DFT results

Q: What does r²SCAN give for the Mg-Y-Rh compound MgYRh4 (space group F-43m, no. 216)?
A: The E_form is -0.56 eV/atom.

Task: estimate the HSE result for hafnium selenide (Hf5Se) (space group C2/m, no. 12).
Answer: E_form -0.18 eV/atom

Task: estimate the MACE-MPA-0 (machine-learned potential) result for Rb2TlPO4 (space group Imm2).
Answer: E_form -2.07 eV/atom

Q: What does r2SCAN+rVV10 give for Sn2SiGe3 (space group P3m1, no. 156)?
A: The E_form is 0.09 eV/atom.

Task: estimate the WC result for MgK2GeTe4 (space group I-42m, no. 121).
Answer: E_form -0.69 eV/atom

Task: estimate the GGA-PBEsol result for SrYCuSe3 (space group Cmcm).
Answer: E_form -1.58 eV/atom

Q: What does HSE give for Au2Ag2CaSrSi4 (space group C222, no. 21)?
A: The E_form is -0.37 eV/atom.

Q: What does r2SCAN-L give for Ba2GeS4 (space group Ama2, no. 40)?
A: The E_form is -1.63 eV/atom.

Task: estimate the PET-OMAD-S (machine-learned potential) result for lithium hafnium zirconium selenide (Li3HfZr2Se6) (space group P-31m, no. 162).
Answer: E_form -1.38 eV/atom

Task: estimate the WC result for Ba3SrGe2S8 (space group Pm).
Answer: E_form -1.61 eV/atom

Task: estimate the AM05 result for the Cu-Au-Ag-Sn compound CuAu2Ag6Sn3 (space group C2/m, no. 12) (remark: doubtful: it includes the strain energy of another functional's geometry).
Answer: E_form -0.04 eV/atom

Q: What does optB86b-vdW give for the Pd-Ni-Sn compound Pd2NiSn4 (space group R-3m, no. 166) (remark: doubtful: it includes the strain energy of another functional's geometry)?
A: The E_form is -0.38 eV/atom.

Q: What does HSE give for the Hg-Cu compound Hg5Cu (space group P4/mmm, no. 123)?
A: The E_form is 0.07 eV/atom.

Q: What does HSE give for GaIn3As2BiSb (space group Cm)?
A: The E_form is -0.23 eV/atom.

Task: estimate the MACE-MPA-0 (machine-learned potential) result for ordered Mg0.5Zn0.5O (space group I-42d, no. 122).
Answer: E_form -2.17 eV/atom

Task: estimate the HSE result for the Pd-Rh-Al compound Pd2RhAl3 (space group P-3m1, no. 164) (remark: doubtful: it includes the strain energy of another functional's geometry).
Answer: E_form -1.09 eV/atom